r2SCAN+rVV10 gives CsInNbCl6 (C2/c) a mean electron effective mass of 5.80 m_e.